Cl transfer from adsorbed Si2Cl6 to the surface, leaving adsorbed SiCl2SiCl3, on Si-terminated C54-TiSi2(111) already bearing 3.7 N(CH3)2 per square nanometer, A = 1.36 nm² | RPBE//rev-vdW-DF2 (remark: the barrier may be too low, as DFT didn't follow the whole path; the reactant is unbound in this method, so this means little) | reaction barrier measured from the adsorbed reactant: 1.04 eV